| Formula | Symmetry | System | Method | Remark | Result |
|---|---|---|---|---|---|
| N vacancy near the interface of a SiO2 layer on the polar faces of GaN | - | 0.7 Å into the GaN from interface 2, the N face, (000-1), of GaN against SiO2, total charge +1, reaction: among the atoms of the N vacancy + H2, a step that breaks Ga-H and Si-H and forms Ga-H and Si-H | r2SCAN | one path at one site in one model; a more direct path may be much lower; the products have a lower arrangement; only H's modes are counted, with one too many at the saddle; not checked against measurements | ZPE correction to the forward barrier (H) -0.055 eV; zero-point vibrational energy (ZPVE) correction to the forward barrier height, deuterium case -0.039 eV; ΔZPE of the reverse barrier with hydrogen -0.023 eV; ΔE_ZPE,rev (D) -0.016 eV; zero-point energy contribution to ΔE of reaction, with hydrogen -0.033 eV; ZPE correction to the reaction energy (D) -0.023 eV |
| low-density a-InGaZnO4 (5.53 g/cm³) with interstitial O | - | at a site where it rests at charge 0 as a peroxide ion, with O bonded to Zn at 2.06 Å, Ga at 2.28 Å, In at 2.38 Å, and O bonded to Zn at 2.01 Å, In at 2.19 Å | HSE06 | a learned potential made the glass; not checked against measurements, and a related check on crystals missed; a single hole may be bound too weakly; one site in one model | effective electron–electron correlation energy U -0.10 eV |
| single Ti adatom on uncoated InP(110) | - | - | r2SCAN+rVV10 | this method missed its lab check on metal adatoms; one such structure, met by chance | free-atom-referenced adsorption energy once the atom has entered or restructured the surface -4.320 eV |
| the gas-phase dissociative electron attachment e⁻ + La(NH2)(NEtMe)2 → La(NEtMe)2 + NH2⁻ | - | - | r2SCAN-D4//ωB97X-D3(BJ) | not checked against measurements | thermochemical onset at 0 K 3.29 eV |
| Zn7MgSe8 | F-43m | Sb_Se defect, ordered alloy, 16e site, CN = 4 (Zn), mean bond 2.47 Å, μi set to the pure elemental phases | r2SCAN with HSE06 band edges | not checked against measurements | defect formation enthalpy with the Fermi energy at midgap 2.60 eV; lowest-formation-energy charge state at midgap -1 e |
| bare monoclinic HfO2(-111) | - | ordered monolayer of the phosphonic acid C7H9O3P (R-PO(OH)2 → RPO3H* + H*, R = benzyl, H* on a surface anion) | optB88-vdW on rev-vdW-DF2 geometries | this kind of calculation missed its lab check; at one density or more, a proton has passed between the heads, so the equation gives their average form; at one density or more, protons moved, so the layer isn't quite the equation's product | packing density with the lower energy per molecule (2.29 vs. 4.58) 2.29 molecules/nm² |
| Ta(CH3OH)(CH3O)4N* → Ta(CH3O)4N* + CH3OH* on the N-terminated ε-TaN(10-11) surface | - | - | optB88-vdW//rev-vdW-DF2 | this method puts whole depositions too far uphill | reaction energy with each species adsorbed separately -1.02 eV |
| 4H-SiC(000-1) with one H per top C atom, after an uptake of 12.2 H nm⁻² | - | 0.98 nm^2 surface supercell | r2SCAN+rVV10 | a rebuilt layer, which a real surface needn't reach; on the hexagonally stacked one of this polytype's two terraces | N_broken (back bonds, per cell) 6 |
| Cu | Fm-3m | solute Bi on the (111) surface, unreconstructed, with the B step (close-packed, with a triangular microfacet), on the vicinal (332) surface with terraces 11.7 Å wide, one Bi per 7.6 Å of step, with Bi as an adatom on the terrace, in an fcc hollow | PBEsol | - | height relative to the unrelaxed terrace 2.03 angstrom; shortest Bi-Cu interatomic distance 2.58 angstrom |
| S diffusion along the Σ3 (112)[1-10] symmetric tilt grain boundary in fcc Ir | - | - | PBEsol | the same calculation in r2SCAN missed its lab check | energy of substitutional S above the most favourable S configuration there 0.00 eV; relative energy of the substitutional S–vacancy pair on Ir sites, referenced to the most stable S state there 0.91 eV; interstitial or interstitialcy S defect energy, with the most stable S state there as zero 0.58 eV |
| V_N + 2F defect close to the Al2O3/GaN(0001) interface | - | 0.9 Å from the Al2O3/N-face GaN(000-1) interface (interface 2), on the GaN side | r2SCAN | one site in one model; includes a wider rearrangement of the stack; its depth differs with its charge; not checked against measurements | binding energy (positive if bound) relative to 2 separate atoms of interstitial F 5.1 Å into the GaN (Fermi level at mid-gap of GaN) 7.83 eV; binding energy (positive if bound) relative to 2 separate atoms of interstitial F 5.1 Å into the GaN (Fermi level at the CBM of GaN) 5.47 eV |
| otherwise bare GaN(10-10) | - | reaction CH3* + H* → CH4(g) (recombinative desorption) at two top atoms that face each other across a trough (Ga-CH3 and N-H), periodic surface cell, 1.32 nm² | RPBE//r2SCAN+rVV10 | r2SCAN+rVV10 missed its lab check on barriers | activation energy 1.51 eV; ΔE‡_rev (adsorbed products) 0.82 eV |
| H_i defect in amorphous In-Ga-Mg oxide, cation ratio In:Ga:Mg = 1:1:1 | - | S5 (154-atom structural model) | DD-PBE0 + transition-state theory with r2SCAN prefactors | a learned potential made the glass; the activation energy is too high, to judge by measurements on In-Ga-Zn oxides | log D (base 10, D in cm²/s) at 100 °C with EF pinned at the CBM and trapping in the -1 charge state -26.6; log D (base 10, D in cm²/s) at 200 °C with EF pinned at the CBM and trapping in the -1 charge state -21.0; log D (base 10, D in cm²/s) at 300 °C with EF pinned at the CBM and trapping in the -1 charge state -17.3; log D (base 10, D in cm²/s) at 400 °C with EF pinned at the CBM and trapping in the -1 charge state -14.7 |
| free-standing ZrO2 slab (parent phase: tetragonal P42/nmc, orientation: (101), cation layers: 6) | - | 3.6 × 3.6 × 5.2 Å cell setting, bare surfaces, 1 Zr replaced by Mg in the 2nd cation layer and 1 O removed from the slab per 45 Å² cell | one-shot HSE06 on r2SCAN+rVV10 orbitals and geometries | not checked against measurements | Mg dopant solution energy vs. rock-salt MgO taken in and monoclinic ZrO2 expelled 0.043 eV per Mg |
| bromine transfer from ScBr2* to the Sc/Si-terminated ScSi(010) surface (c < a < b axis convention) to give ScBr* and Br* | - | - | rev-vdW-DF2 | this method puts whole depositions too far uphill | reaction energy with each species adsorbed separately 0.72 eV |
| hexagonal lanthana | - | Sb_La defect, charge -1, spin 1/2, about Cs symmetry, nucleus: La with 7 O at 2.36 to 2.79 Å, 3.48 Å from the atom with the most spin, mean of 2 alike | r2SCAN on HSE06 geometries | this charge is never the stable one | spin density integrated over the atom's Voronoi cell 0.039 electrons |
| HZO | P-1 | Ca_Hf defect, alloy with an ordered atomic arrangement | DD-RSH-CAM | - | ε(0/2−) − Ev 1.95 eV; Ec − ε(0/2−) 4.58 eV |
| adsorbed SiH2I on tetragonal WSi2(112) (Si termination, 18.5 W/nm² preadsorbed) | - | cell cross-section 1.24 nm^2 | RPBE//rev-vdW-DF2 | the same calculation in rev-vdW-DF2 missed its lab check on clean surfaces; an adsorbed state may be short-lived; the layer is metastable | formation energy referenced to gas-phase SiH4, HI and H2 -3.24 eV |
| Ge-substituted InSb (F-43m, 6.25% Ge occupancy on the In site, 9.0×10²⁰ cm⁻³) | - | without spin-orbit coupling, r2SCAN+rVV10 cell size and shape kept as before doping, periodically spaced neutral dopants | r2SCAN | not checked against measurements; one dopant per cell can't show mixed charge states | ratio of free-electron concentration to dopant concentration 1 |
| amorphous In-Ga-O with In:Ga = 1:2 | - | O atom (bonded to 2 In and 2 Ga; 3.85 Å from the defect) at interstitial H (charge +1; as a hydroxyl; nearest metals Ga at 2.4 Å, Ga at 2.5 Å, In at 2.6 Å, Ga at 2.9 Å and In at 3.3 Å) | r2SCAN | not checked against measurements; a learned potential made the glass; includes a lasting rearrangement of the glass; without the cell's charged background, about 0.2 eV higher per unit of positive charge; with the core hole its sign may differ | initial-state O 1s core-level binding energy shift relative to the O average in the defect-free film 0.40 eV; ΔEB(O 1s, initial state) with respect to the same site in the defect-free cell -0.09 eV |
| IrCl3···HI precursor complex on the gas-phase oxidative-addition pathway to IrHCl3I | - | spin multiplicity 3 | ωB97M-V//ωB97X-D3(BJ) | not checked against measurements; strong spin-orbit coupling is left out | ΔH_298 with respect to the isolated reactants -79.6 kJ mol⁻¹ |
| amorphous Ga-Zn-O with Ga:Zn = 1:5 | - | O atom (bonded to 4 Zn; 3.95 Å from the defect) at an O vacancy holding one H (charge -1; as H on metal; the missing O was bonded to 1 Ga and 3 Zn; nearest metals Ga at 1.6 Å, Zn at 1.7 Å, Zn at 2.1 Å, Zn at 2.2 Å and Zn at 3.0 Å) | r2SCAN | such values missed their lab check; a learned potential made the glass; it may ionize in a larger cell; metals trap two of the electrons, and in HSE06 such forms are almost never as stable as charge +1 | oxygen-17 quadrupolar coupling C_Q 2.50 MHz; quadrupolar asymmetry parameter ηQ 0.71 |
| the reaction RhF3* → RhF2* + F* on Al/Rh-terminated RhAl(110) precovered with 3.0 Cl per nm² | - | 1.01 nm² cell | r2SCAN+rVV10//rev-vdW-DF2 | this method puts whole depositions too far uphill | reaction energy with each species adsorbed separately -0.36 eV |
| Si3N4 | P63/m | cleavage through a sheet of interstitial H in the (10-10) plane, β-Si3N4-type structure, 9.06 H per nm² or 2 per primitive cell of the plane, neutral cell, cut between atomic planes 1.24 Å apart, with Si outermost on both sides | r2SCAN | the guest affects this cut only indirectly | traction at a rigid opening displacement of 0.25 Å 49.4 GPa; traction at a rigid opening displacement of 0.45 Å 56.5 GPa; traction at a rigid opening displacement of 0.65 Å 53.3 GPa; traction at a rigid opening displacement of 0.9 Å 44.7 GPa; traction at a rigid opening displacement of 1.4 Å 20.6 GPa; traction at a rigid opening displacement of 2.2 Å 3.72 GPa |
| polar orthorhombic (Pca21) ZrO2 with La on 9.38% of the cation sites and V on 9.38% of the cation sites | - | zero pressure, one Zr26La3V3O64 SQS | PBEsol | not checked against measurements; the polar phase is strongly distorted | average ion-clamped dielectric constant ε∞ 5.67 |
| W(110) (clean surface) | - | ordered monolayer of the carboxylic acid C7HF5O2 (R-COOH → RCOO* + ½ H2, R = pentafluorophenyl), molecules packed at 3.54 per nm², 2 to a cell | optB88-vdW on rev-vdW-DF2 geometries | this kind of calculation missed its lab check; such changes were mostly too negative; noisy by about 0.05 eV; a carboxylate has bent over, and binds through its carbon too | coating-induced work function change 0.00 eV |
| amorphous Ga2O3 | - | Ga atom (neighbours O at 1.86, 1.89 and 1.92 Å; nearest metal Ga at 2.82 Å; 3.09 Å from the defect) with the most spin in its sphere at an O vacancy holding one H (charge 0; as H on metal; the missing O was bonded to 3 Ga; nearest metals Ga at 1.8 Å, Ga at 2.3 Å, Ga at 2.8 Å, Ga at 3.1 Å and Ga at 3.6 Å) | HSE06 on r2SCAN geometries | not checked against measurements; a learned potential made the glass; this method's Ga and In couplings were 30 to 70% too small in two measured radicals; the isotropic part lacks core polarization; this form is never the stable one in HSE06 | ⁶⁹Ga isotropic hyperfine coupling constant 3853 MHz; principal value of A(⁶⁹Ga) with the smallest magnitude 3779 MHz; intermediate-magnitude ⁶⁹Ga A-tensor principal component 3781 MHz; ⁶⁹Ga HFC tensor principal value of greatest magnitude 4001 MHz |
| bare Co(0001) | - | C atom (in CH3; bonded to 3 H, and to 3 Co of the surface) of reacted ZnMe2 (split into CH3Zn (on Co) and CH3 (on Co)), coverage 1.19 per nm² | r2SCAN on r2SCAN+rVV10 geometries | other products may be lower | initial-state Bader charge of C (no core hole) -0.47 e; final-state partial charge on C from Bader analysis, including the charge of the core hole -1.24 e; gain in QTAIM electron population of the adsorbate due to the core hole (exaggerates the charge transfer) 0.65 |
| CH3CH2OH* dissociation to CH3CH2O* and H* on Ru(0001) with 1.9 preadsorbed methylcyclopentadienyl groups per nm² | - | cell cross-section 1.59 nm^2 | harmonic transition-state theory on r2SCAN+rVV10//rev-vdW-DF2 | the same calculation in rev-vdW-DF2 missed its lab check on clean surfaces' barriers | log10 of the forward rate constant in s⁻¹ at 200 °C 9.1; log10 of the forward rate constant in s⁻¹ at 300 °C 9.8; log10 of the forward rate constant in s⁻¹ at 400 °C 10.3; log10 of the reverse rate constant in s⁻¹ at 300 °C, per site at unit coverages 1.6 |
| In4NiCa | Cmcm | Fuchs–Sondheimer p = 0, no grain-boundary scattering, averaged over orientations | r2SCAN + a Boltzmann size-effect model | not checked against measurements; its bulk resistivity comes from a calculation that missed its lab check | ρ_film (5 nm, 295 K) 31.9 μΩ cm; ρ_film (10 nm, 295 K) 23.8 μΩ cm; ρ_film (20 nm, 295 K) 19.4 μΩ cm; ρ_film (50 nm, 295 K) 16.7 μΩ cm |
| AlN(0001), with OH on three in four of the top Al atoms and H2O on the rest | - | etch step *Al + *OH + HCl(g) + H2O(g) → *Al-Cl + H2O(g) + H2O(g) (HCl turning OH into H2O, with H2O as the proton's relay), 1.00 nm² cell | rev-vdW-DF2//r2SCAN+rVV10 | not checked against measurements; a better way to the gas may need less; other bonds change too; the polar slab has an unscreened field; the product has a lower form; the product is barely a minimum; the surface is metastable, as it has a lower form | energy change on desorption of both gaseous product molecules 2.62 eV |
| (111) surface of TiN with a full oxygen overlayer where the next nitrogen layer would lie and hydrogen on every third oxygen atom | - | C atom (in C2H5Zn; bonded to 2 H, C and Zn) of the adsorbed product of the step O-H* + ZnEt2 → O-ZnEt* + C2H6, θ = 1.08 nm⁻² | r2SCAN on r2SCAN+rVV10 geometries | an idealized termination; the product may have lower forms | initial-state Bader charge of C (no core hole) -0.30 e |